{"compound": "m-hafnia", "system": "Si–O defect pair (Si_Hf–O_i), charge +1, spin 1/2, about C1 symmetry, nucleus: O with 3 Hf at 2.04 to 2.10 Å, 2.51 Å from the atom with the most spin", "method": "r²SCAN on HSE06 geometries", "remark": "in a test radical the isotropic part was over 25% off the all-electron value", "¹⁷O isotropic hyperfine coupling constant [MHz]": -4.85, "¹⁷O dipolar hyperfine coupling T (A∥ = a_iso + 2T) [MHz]": -5.25}
{"compound": "amorphous InGaZnO4 of low density (4.75 g/cm³)", "system": "O atom (bonded to 1 In, 1 Ga and 1 Zn; 3.60 Å from the defect) at an O vacancy holding one H (charge +1; as H on metal; the missing O was bonded to 2 In and 1 Zn; nearest metals In at 2.1 Å, Zn at 2.5 Å, In at 2.6 Å, Zn at 2.9 Å and Zn at 3.7 Å)", "method": "DFT (r2SCAN)", "remark": "not checked against measurements; a learned potential made the glass; without the cell's charged background, about 0.2 eV higher per unit of positive charge; with the core hole its sign may differ", "ΔEB(O 1s, initial state) with respect to the pristine-film O average [eV]": 0.19, "O 1s binding energy shift without final-state effects, relative to the same atom in the absence of the defect [eV]": 0.04}
{"compound": "hexagonal ruthenium metal (Ru)", "space_group": "P63/mmc", "system": "freestanding 0.21-nm-thick (0001)-oriented thin film, number of atomic layers N = 1", "method": "PBEsol on rescaled r²SCAN geometries", "g(EF), electronic density of states per atom at the Fermi level [states/(eV atom)]": 1.93}
{"compound": "ZrCl4 adsorbed on Ge(100)-(2×1), with one Cl on each dimer atom", "system": "coverage 0.78 per nm², intact", "method": "r²SCAN+rVV10", "remark": "not checked against measurements", "adsorption energy, defined as E(adsorbate/surface) − E(surface) − E(free adsorbate) [eV]": -0.45}
{"compound": "Me-amd adsorbed on Al-terminated θ-CuAl2(001) precovered with 8.2 N per nm²", "system": "1.46 nm² cell, Me-amd: N,N'-dimethylacetamidinate", "method": "RPBE//rev-vdW-DF2", "remark": "the same calculation in rev-vdW-DF2 missed its lab check on clean surfaces; the surface itself rearranges; the search may have missed a lower arrangement of the layer; may include a further rebuilding of the surface", "formation energy (gas-phase references: CH4, NH3, H2) [eV]": 4.58, "change in adsorption energy relative to the clean surface (positive = weaker binding) [eV]": 0.51}
{"compound": "amorphous TiO2 with 4.1 OH per nm²", "system": "tetrakis(dimethylamido)molybdenum adsorbed, 1.46 nm² cell, gas at 10 Pa", "method": "transition-state theory on optB88-vdW//r²SCAN+rVV10", "remark": "not checked against measurements; an electron probably moves on adsorption; one patch of a glass that a learned potential made", "log10 of the fractional coverage of physisorbed or chemisorbed intact molecules in equilibrium with the gas at 250 °C, not counting reactions": 0.0}
{"compound": "Mn(EtCp)2 adsorbed on α-cristobalite SiO2(101) with 4.9 single silanols per nm²", "system": "molecular adsorption, coverage 0.61 nm⁻²", "method": "RPBE-D3//r²SCAN+rVV10", "remark": "the same calculation in r2SCAN+rVV10 missed its lab check", "adsorption energy, defined as E(adsorbate/surface) − E(surface) − E(free adsorbate) [eV]": -0.96}
{"compound": "TaN", "space_group": "Fm-3m", "method": "DFT (r2SCAN)", "remark": "in r2SCAN the structure is unstable, or nearly so, even before it's strained", "lattice parameter a [Å]": 4.396, "experiment": "a = 4.336 Å (δ, fcc)"}
{"compound": "ML SnSe (structure type: SnS)", "system": "εxx = εyy = +4%, uniform P → −P switching in a fixed cell", "method": "HSE06 on r²SCAN+rVV10 geometries", "remark": "not checked against measurements; not at this method's own saddle", "energy barrier ΔE for ferroelectric switching [meV per 4-atom cell]": 110.21}
{"compound": "zinc-blende silicon carbide", "system": "La-for-Si substitution (La_Si)", "method": "r²SCAN with HSE06 band edges", "remark": "a lower state may be missing; less sure for a partly filled d or f shell; this method missed its lab check", "donor level (+/0) above Ev [eV]": 0.76, "donor level (+/0) below Ec [eV]": 1.47}
{"compound": "Ir", "space_group": "Fm-3m", "system": "free-standing 3.11 nm thick (111) film, 14 atomic layers, with 7.8 O atoms/nm² adsorbed in an ordered layer on the top face", "method": "PBEsol on rescaled r²SCAN geometries", "density of states at the Fermi energy per conductor atom [states/(eV atom)]": 0.969}
{"compound": "AlH(CH3)2Cl on Al/Rh-terminated RhAl(110)", "method": "RPBE//rev-vdW-DF2", "remark": "the same calculation in rev-vdW-DF2 missed its lab check; a bond is so stretched that an adsorbate may be little more than its pieces; some starts fell apart, so it may be short-lived", "formation energy taking Al(s), CH4(g), HCl(g) and H2(g) as the reference states [eV]": -0.66}
{"compound": "dissociation of adsorbed C2H5 into adsorbed C2H4 and H on Rh(111)", "method": "rev-vdW-DF2", "remark": "this method missed its lab check", "barrier height from the adsorbed reactant to the transition state [eV]": 0.36}
{"compound": "silicon-I", "system": "Al–In defect pair (Al_Si–In_Si), charge -1, spin 1/2, about C3v symmetry, nucleus: Si with 4 Si at 2.35 to 2.36 Å, 3.68 Å from the atom with the most spin, mean of 3 alike", "method": "PBEsol on HSE06 geometries", "remark": "the isotropic part lacks core polarization", "Fermi-contact hyperfine coupling a for silicon-29 [MHz]": -18.4, "²⁹Si dipolar hyperfine coupling T (A∥ = a_iso + 2T) [MHz]": -3.53}
{"compound": "dissociation of adsorbed SiHF into adsorbed SiF and H on Mo(110)", "method": "RPBE//rev-vdW-DF2", "remark": "not checked against measurements", "ΔE_rxn (species adsorbed separately) [eV]": -0.43}
{"compound": "B20 cobalt monosilicide", "system": "Ru-for-Co substitution (Ru_Co)", "method": "RPBE", "remark": "not checked against measurements", "diagonal component of the isotropic elastic dipole tensor, P11 = P22 = P33 (positive for lattice expansion) [eV]": 7.4}
{"compound": "hexagonal boron nitride", "system": "K-for-B substitution (K_B)", "method": "r²SCAN+rVV10", "remark": "this charge state isn't settled", "distance between K and its nearest neighbor N in the +1 charge state [Å]": 2.52, "off-center displacement of K (charge state +1) [Å]": 1.35, "distance between K and its nearest neighbor N in the 0 charge state [Å]": 2.50, "off-center displacement of K (charge state 0) [Å]": 1.45}
{"compound": "gaseous GaC9H19N2, the monomer of Ga2(C7H13N2)2(Me)4 (C7H13N2 has SMILES CC(C)[N-]C1=NCCC1)", "system": "from the crystal with space group P21/c, 2 formula units per primitive cell, hypothetical packing copied from the Al analogue", "method": "rev-vdW-DF2", "magnitude of the molecular dipole [D]": 2.61, "lowest harmonic frequency [cm-1]": 26}
{"compound": "wurtzite GaN with 25% Sc on the cation sublattice", "system": "(0001) epitaxial film, 0% biaxial strain, alloy modeled by one Ga36Sc12N48 SQS", "method": "DFT (r2SCAN)", "remark": "not checked against measurements", "clamped static relative permittivity perpendicular to the c axis": 10.46, "static k value along c at fixed strain": 12.57}
{"compound": "Cu", "space_group": "Fm-3m", "system": "kink in the step along [011] on the (100) surface, unreconstructed, from the vicinal (11 -2 1) surface with kinks 7.6 Å apart and terraces 9.3 Å wide, for the Cu atom with 11 neighbours within 3.03 Å", "method": "DFT-PBEsol", "displacement Δz from the ideal bulk site along the outward normal of the vicinal surface [Å]": 0.02, "mean signed deviation of bond lengths from their bulk values [%]": -0.4, "occupied d-band center relative to the Fermi level [eV]": -2.83}
{"compound": "gas-phase reaction InH2(NMe2) → InH3 + MeN=CH2", "method": "r²SCAN-D4//PBE0-D3(BJ)", "remark": "not checked against measurements", "ΔrH(298 K) [kJ mol⁻¹]": 118.5}
{"compound": "amorphous 4:2:3 indium-gallium-zinc oxide", "system": "Zn atom (bonded to 4 O; 3.19 Å from the defect) at an O vacancy holding one H (charge -1; as H on metal; the missing O was bonded to 2 In and 2 Zn; nearest metals Zn at 1.8 Å, Zn at 1.9 Å, In at 2.1 Å, In at 2.5 Å and Zn at 3.6 Å)", "method": "HSE06 on r²SCAN geometries", "remark": "such values missed their lab check; a learned potential made the glass; it may ionize in a larger cell; metals trap two of the electrons, and in HSE06 such forms are almost never as stable as charge +1; the sign means little, as η is near 1", "QCC C_Q for Zn-67 [MHz]": 18.9}
{"compound": "bixbyite In2O3", "space_group": "Ia-3", "system": "Fe on In's site, charge +2, spin 3/2, on the In site with 6 O at a mean 2.18 Å, about S6 symmetry, nucleus: In with 6 O at 2.11 to 2.25 Å, 3.84 Å from the atom with the most spin, mean of 6 alike", "method": "hybrid DFT (HSE06)", "remark": "the isotropic part lacks core polarization", "isotropic part of the ¹¹⁵In hyperfine interaction [MHz]": 17.6, "anisotropic ¹¹⁵In hyperfine interaction constant b (A∥ = a + 2b) [MHz]": 0.40}
{"compound": "gas-phase dissociative ionization e⁻ + n-C5H12 → CH3CHCH2CH2CH3⁺ + H + 2 e⁻", "system": "parent molecule: pentane", "method": "B2GP-PLYP-D3(BJ)//ωB97X-D3(BJ)", "remark": "this method's mean absolute error is over its lab check's limit", "thermochemical threshold at 0 K [eV]": 11.12}